First-principles data

crystal, space group, functional, result
Br5MnRbSr, No. 15, r²SCAN+U+rVV10, N_V (300 K) 5.2e+19 per cm³; E(VB) − E(VB−1) in the spin channel of the valence-band maximum 0.01 eV; E_VBM − E_VBM(opposite spin) 0.36 eV
Cs2F6MgV, No. 225, r²SCAN+U, N_V (300 K) 3.6e+21 per cm³; E(VB) − E(VB−1) in the spin channel of the valence-band maximum 0.00 eV
manganese orthostannate (Mn2SnO4), No. 74, r²SCAN+U, N_V (300 K) 3.1e+20 per cm³; E(VB) − E(VB−1) in the spin channel of the valence-band maximum 0.11 eV; E_VBM − E_VBM(opposite spin) 1.12 eV
BaCl6Mo, No. 148, r²SCAN+U+rVV10, N_V (300 K) 2.1e+20 per cm³; E(VB) − E(VB−1) in the spin channel of the valence-band maximum 0.11 eV; E_VBM − E_VBM(opposite spin) 0.70 eV